Calculated properties

Sb_6 cluster on 1L-MoS2, most stable flat-lying geometry by r²SCAN+rVV10 (remark: the flat form isn't level) → shortest Sb-Sb bond length in the cluster 2.66 Å, shortest distance to a surface S atom 3.31 Å, Σq_Bader over the cluster atoms 0.25 e, μ_spin(cluster), Hirshfeld 0.2 μB, energy to detach the cluster from the support with its shape held frozen (positive if bound) 1.09 eV